Calculated properties

Task: estimate the GGA-PBEsol result for the band of the O-H stretch of hydrogen-bonded OH bonded to Hf and Si (one mode per cell) at the reacting site before the step O-HfCl3* + MeNH2 → O-HfCl2(NHMe)* + HCl (earlier: HfCl4 binds at O-H and loses Cl as HCl) on Q³ α-cristobalite SiO<sub>2</sub>(101) surface (4.9 SiOH nm⁻²) (lateral cell size 1.6 nm²).
Answer: avg. bond length (stretching bonds) 0.998 Å